Formula; Space group; Theory; Remark; Energy of mixing from KTlSe2 and KTlS2 in the I4/mcm structure [meV/atom]
KTlSeS; Ima2; DFT (LDA); doubtful: it includes the strain energy of another functional's geometry; 5.705